DFT results

rev-vdW-DF2 gives As(NMe2)3 adsorbed on bare Cu(111) (1.14 intact molecules per nm²) a minimum As-Cu distance between adsorbate As and surface Cu of 2.40 angstrom.
r²SCAN+rVV10 gives AsH3 adsorbed at the bare (111) facet of Cu2O (0.81 intact molecules per nm²) (remark: distant slab atoms move, so it may depend on the cell's size; the surface is metastable, as it has a lower form) a minimum As-Cu distance between adsorbate As and surface Cu of 2.25 angstrom and a largest-magnitude change in As-H bond length on adsorption (signed) of -0.015 angstrom.